Compound	Space group	Case	Theory	Remark	Result
SrVCoP2	I-4m2	(100) surface, 3.8 Å film	r2SCAN meta-GGA	-	magnetic moment per atom 0.79 μB per atom
MnFeAs	P-62m	-	PBEsol+DMFT	-	maximum PM-phase persistent d-shell moment 3.197 μ_B; maximum instantaneous local moment of a d shell 3.419 μ_B
Sc2Rh4ZnGa	P4/mmm	-	DFT (PBEsol)	-	volume per atom 14.6 Å³/atom
SrMgGe3	Cmcm	-	PET-MAD-S 1.6 (machine-learned potential)	-	volume per atom 23.3 Å³/atom
ScTaO$_{4}$	P2/m	neutral missing Ta atom, 24-atom cell	DFT-LDA	doubtful: the cell, or its vacuum, may be too small for this result	net magnetic moment of the simulation cell (spin only) 3 μ_B; largest local magnetic moment (spin contribution) 0.914 μ_B
K$_{2}$SrCd$_{2}$O$_{4}$ (010) surface	C2/m	5.6 Å film	HISS	-	calculated energy band gap 3.34 eV
Tl$_{4}$Ga$_{4}$S$_{6}$TeSe	Cm	-	r2SCAN meta-GGA	-	enthalpy of formation -0.40 eV/atom
Ag2ZnGeS4	Pmn21	(010) surface, 13.9 Å film	HSE06 hybrid DFT	-	surface energy γ 0.18 J/m²